First-principles data

- the reaction (Cp)* + O* → cyclo[CCHCHCHCH]* + OH* on Ir(111): harmonic transition-state theory on r2SCAN+rVV10//rev-vdW-DF2 (remark: the same calculation in rev-vdW-DF2 missed its lab check on barriers) log10 of the forward rate constant in s⁻¹ (200 °C, per site at unit coverages) -4.5, log10 of the forward rate constant in s⁻¹ (300 °C, per site at unit coverages) -1.3, log10 of the forward rate constant in s⁻¹ (400 °C, per site at unit coverages) 0.9, log10 of the backward rate constant in s⁻¹ (300 °C, per site at unit coverages) 5.5
- CH3CN* → CH2CN* + H* on Mo(110): harmonic transition-state theory on rev-vdW-DF2 (remark: this method missed its lab check on barriers) log10 of the forward rate constant in s⁻¹ (200 °C) 4.6, log10 of the forward rate constant in s⁻¹ (300 °C) 6.1, log10 of the forward rate constant in s⁻¹ (400 °C) 7.1, log10 of the backward rate constant in s⁻¹ (300 °C, per site at unit coverages) 7.3, log10 of the reaction probability per collision from the gas (300 °C) 0.0
- the reaction CCHCHCHCO* → CHCHCHC* + CO* on Rh(211): harmonic transition-state theory on rev-vdW-DF2 (remark: this method missed its lab check on barriers) log10 of the forward rate constant in s⁻¹ (200 °C) 6.3, log10 of the forward rate constant in s⁻¹ (300 °C) 7.6, log10 of the forward rate constant in s⁻¹ (400 °C) 8.6, log10 of the backward rate constant in s⁻¹ (300 °C, per site at unit coverages) 1.0
- the reaction CH3C(CH)(CH3)NH2* → CH3C(C)(CH3)NH2* + H* on Ru(0001): harmonic transition-state theory on r2SCAN+rVV10//rev-vdW-DF2 (remark: the same calculation in rev-vdW-DF2 missed its lab check on barriers) log10 of the forward rate constant in s⁻¹ (200 °C) 11.5, log10 of the forward rate constant in s⁻¹ (300 °C) 11.8, log10 of the forward rate constant in s⁻¹ (400 °C) 12.0, log10 of the backward rate constant in s⁻¹ (300 °C, per site at unit coverages) 5.7
- reaction Ti(CH3)2Cp2* → Ti(CH3)Cp2* + CH3* on Si-terminated C54-TiSi2(111) precovered with 8.8 Si per nm², 1.82 nm² surface supercell: harmonic transition-state theory on RPBE//rev-vdW-DF2 (remark: a pose with a barely broken bond is lower; an adsorbed state may be short-lived; the search may have missed a lower arrangement of the layer; may be too fast, as any rise to the separated fragments isn't counted; the reactant is unbound in this method, so this means little) log10 of the forward rate constant in s⁻¹ (200 °C) 11.2, log10 of the forward rate constant in s⁻¹ (300 °C) 11.3, log10 of the forward rate constant in s⁻¹ (400 °C) 11.4
- CCCC* → 2 C2* on Si-terminated NbSi2(10-12): harmonic transition-state theory on r2SCAN+rVV10//rev-vdW-DF2 (remark: the same calculation in rev-vdW-DF2 missed its lab check on barriers) log10 of the forward rate constant in s⁻¹ (200 °C) -1.7, log10 of the forward rate constant in s⁻¹ (300 °C) 1.0, log10 of the forward rate constant in s⁻¹ (400 °C) 2.9, log10 of the backward rate constant in s⁻¹ (300 °C, per site at unit coverages) 8.5
- reaction AlH(EtCp)* → Al(EtCp)* + H* on Al/Co-terminated CoAl(110): harmonic transition-state theory on optB88-vdW//rev-vdW-DF2 (remark: the same calculation in rev-vdW-DF2 missed its lab check on barriers) log10 of the forward rate constant in s⁻¹ (200 °C) 12.8, log10 of the forward rate constant in s⁻¹ (300 °C) 12.8, log10 of the forward rate constant in s⁻¹ (400 °C) 12.9, log10 of the backward rate constant in s⁻¹ (300 °C, per site at unit coverages) 4.8